DFT results

Compound  System  Functional  Remark  Result
elementary step Al(acac)(CH₃)₂* → Al(acac)(CH₃)* + CH₃* on the ruthenium (10-11) surface  acac: acetylacetonate  harmonic transition-state theory on optB88-vdW//rev-vdW-DF2  the same calculation in rev-vdW-DF2 missed its lab check on barriers  log10 of the forward rate constant in s⁻¹ at 200 °C 11.8; log10 of the forward rate constant in s⁻¹ at 300 °C 11.9; log10 of the forward rate constant in s⁻¹ at 400 °C 12.1; lg(k_rev/s⁻¹) at 300 °C, site-normalised, unit coverages 6.3; reactive sticking coefficient at 300 °C (log10) 0.0
reaction Rh(C2H4)2(Cp)* + O* → Rh(cyclo[CCHCHCHCH])(C2H4)2* + OH* on Rh(211) precovered with 7.9 O per nm²  A = 1.78 nm²  harmonic transition-state theory on r2SCAN+rVV10//rev-vdW-DF2  the same calculation in rev-vdW-DF2 missed its lab check on clean surfaces' barriers; the layer rearranges into a higher form than its reference, and a lower one may exist; an adsorbate's ring lies on the surface, and has nearly left its metal; an adsorbed state may be short-lived; the slab's lower magnetic state isn't used; may be too fast, as any rise to the separated fragments isn't counted  log10 k_fwd (s⁻¹ per site, unit coverages) at 200 °C 0.3; log10 k_fwd (s⁻¹ per site, unit coverages) at 300 °C 2.5; log10 k_fwd (s⁻¹ per site, unit coverages) at 400 °C 4.1
reaction Mo(PhMe)2* → Mo(cyclo[C(CH2)CHCHCHCHCH])(PhMe)* + H* on Mo(110) precovered with 1.1 PhMe per nm²  A = 1.75 nm²  harmonic transition-state theory on optB88-vdW//rev-vdW-DF2  the same calculation in rev-vdW-DF2 missed its lab check on clean surfaces' barriers; the barrier may be far too high, as the path may not begin at the reactant's lowest pose; may be too fast, as any rise to the separated fragments isn't counted  log10 of the forward rate constant in s⁻¹ at 200 °C 9.3; log10 of the forward rate constant in s⁻¹ at 300 °C 10.0; log10 of the forward rate constant in s⁻¹ at 400 °C 10.5
reaction Ir(MeCp)(chd)* → Ir(cyclo[CH2CHCHCHCHCH])(MeCp)* + H* on Ir(211) precovered with 7.7 O per nm²  1.82 nm² cell, chd: 1,3-cyclohexadiene  harmonic transition-state theory on RPBE//rev-vdW-DF2  an adsorbate's ring lies on the surface, and has nearly left its metal; an adsorbed state may be short-lived; the barrier may be far too high, as the path may not begin at the reactant's lowest pose; may be too fast, as any rise to the separated fragments isn't counted; the reactant is unbound in this method, so this means little  log10 of the forward rate constant in s⁻¹ at 200 °C -11.9; log10 of the forward rate constant in s⁻¹ at 300 °C -7.8; log10 of the forward rate constant in s⁻¹ at 400 °C -4.9